At the TPSS level, PbZnCu2S4 (Ama2, No. 40) (remark: doubtful: it includes the strain energy of another functional's geometry) shows a formation energy from the elements of -0.3 eV/atom. According to optPBE-vdW, AlTl2MgCa (I-4m2, No. 119) has a formation energy from the elements of -0.1 eV/atom. According to DFT-r2SCAN, LiNiAs (F-43m, No. 216) has a formation energy from the elements of -0.4 eV/atom. According to RPA@r2SCAN, CrLi2RbO4 (I-42m, No. 121) (spins ferromagnetic) (remark: doubtful: it includes the strain energy of another functional's geometry) has a formation energy from the elements of -2.0 eV/atom.